With r2SCAN, we obtain for Ga2Au3Ca2 in C2/m, No. 12 an electric field gradient Vzz at Ca of 1.00 ×10²¹ V/m², a ηQ(Ca) of 0.65, a size of the Ca NMR quadrupolar coupling CQ of 0.985 MHz, a highest NQR transition frequency for Ca of 0.202 MHz, an electric field gradient Vzz at Ga of 1.97 ×10²¹ V/m² and a ηQ(Ga) of 0.27. Calculations on AcTlCs2Br6 in P21/c, No. 14 with r2SCAN+rVV10 yield an electric field gradient Vzz at Ac of 5.37 ×10²¹ V/m² and a ηQ(Ac) of 0.36.